crystal & symmetry & system & theory & remark & electron effective mass m* [m_0] & observed \\
\hline
Cu$_2$InAlO$_4$ & P2/m & +0.5% equibiaxial strain in (100) & PBEsol+U & - & 0.49 & - \\
Rb$_2$Pt$_4$SeS$_5$ & Cm & - & HSE06 hybrid DFT & - & 0.47 & - \\
BaP$_2$O$_4$H$_4$ & Ccce & - & r²SCAN+D4 & - & 0.72 & - \\
C$_{12}$H$_9$NOS$_2$ & P2$_1$/c & - & PBEsol+D3(BJ) & doubtful & 4.16 & - \\
Hf$_3$PtS$_8$ & P-3m1 & - & r²SCAN+D3(BJ) & - & 0.61 & - \\
CH$_8$N$_4$O$_4$Se & P-1 & cell parameters taken from CH$_8$N$_4$O$_4$S & rVV10 & - & 1.07 & - \\
α-Mg$_2$C$_3$ & - & P = 12 GPa & mTASK & - & 0.45 & - \\
Ba$_2$SrPbTe$_4$ & P2/m & - & SCAN & doubtful & 0.41 & - \\
LiClF$_6$ & R-3 & - & DFT (PBEsol) & doubtful & 4.77 & - \\
AcCuTeO$_6$ & P312 & - & r2SCAN meta-GGA & - & 1.45 & - \\
C7H7NO2S4 & P21/c & - & r²SCAN+D3(BJ) & doubtful & 3.60 & - \\
Au$_2$AsPSe$_8$ & P-4 & - & TM & doubtful: it relaxed to a cell whose proportions differ from the given one's by over 8% & 0.94 & - \\
InTaP2O8 & C2/m & - & DFT (PBEsol) & - & 1.21 & - \\
SiO$_2$ & Ama2 & P = 12 GPa & mBJ & - & 0.58 & SiO2 (amorphous): electron mass = 0.5 m_e (film, tunnelling effective mass, thermally grown thin oxide, Fowler-Nordheim tunnelling) \\
Ga$_2$Si$_2$S$_5$O & Cm & - & PBEsol+D3(BJ) & - & 0.53 & - \\
K$_2$Ge$_2$Se$_5$ & P2$_1$/c & - & r2SCAN meta-GGA & - & 0.45 & - \\
KBaBi & F-43m & - & DFT-LDA & - & 0.19 & - \\
Ag$_6$AsPO$_8$ & R3 & - & r2SCAN meta-GGA & - & 0.53 & - \\
LiCa2AgCl6 & R3 & at 2 GPa & DFT (PBEsol) & - & 0.48 & - \\
In3Ga2AlP6 & Pm & at 6 GPa & r2SCAN meta-GGA & - & 0.36 & - \\
InScZnO$_4$ & R3m & +1% equibiaxial strain in (0001) & r2SCAN meta-GGA & - & 0.28 & - \\
Ga$_2$SSe$_2$ & C2/m & cell parameters taken from Sc$_2$SSe$_2$ & TASK & - & 0.46 & - \\
BaSrCl$_4$ & P4/mmm & +2.4% equibiaxial strain in (110) & r2SCAN meta-GGA & - & 0.53 & - \\
Sn$_2$ZrO$_4$ & P4$_2$/mbc & - & r²SCAN+D3(BJ)-ATM & - & 0.46 & - \\
wolframite-type MgWO$_4$ & P2/c & - & r2SCAN meta-GGA & - & 2.33 & - \\
C$_5$FeO$_5$ & C2/c & P = 1.5 GPa & LDA+U & - & 3.56 & - \\
Zn5In2S8 & I-4m2 & -0.8% uniaxial strain along [110] & r2SCAN meta-GGA & - & 0.20 & - \\
Ge$_2$H$_7$N$_3$O$_2$ & P-1 & - & optB86b-vdW & - & 1.63 & - \\
Zn3SSeTe & Imm2 & -3% uniaxial strain along [010] & DFT (PBEsol) & - & 0.11 & - \\
C$_6$H$_6$INO & P2$_1$ & P = 1.5 GPa & DFT-LDA & doubtful: the cell may not be fully relaxed & 4.95 & - \\
In$_3$Al$_2$P$_3$Sb$_2$ & Imm2 & +1% uniaxial strain parallel to [100] & DFT (PBEsol) & - & 0.07 & - \\
Sb$_2$Te$_3$ & Fmm2 & - & TASK & doubtful & 0.14 & - \\